Q: What does DFT (PBEsol) give for the (110) surface of Ag9Cu in P4/m (13.5 Å film)?
A: The electronic density of states near the Fermi level (within about 0.2 eV) is 0.287 states/eV per atom.